monoclinic PtS2Se2Ti in No. 6 by PBE+D3(BJ) (remark: without LO-TO splitting) → highest Γ-point phonon frequency 373 cm⁻¹